- Cu₂InGaSe₄ (space group I4̄): HSE calculated min. direct gap 1.08 eV, calculated energy gap including spin-orbit interaction 1.00 eV, calculated direct band gap with SOC 1.00 eV
- KMnCrCl₆ (space group P3̄1c): r2SCAN+U+rVV10 valence-band hole effective mass within the ab plane 10 m_e, effective mass of holes in the c direction 44 m_e
- Sc4Rh3Pd (space group P4/mmm): r²SCAN cell volume per atom 17 Å³ per atom
- Rb₂Cu₂CrS₄ (space group P4₂/mcm): r²SCAN valence-band hole effective mass within the ab plane 0.85 m_e, effective mass of holes in the c direction 6.8 m_e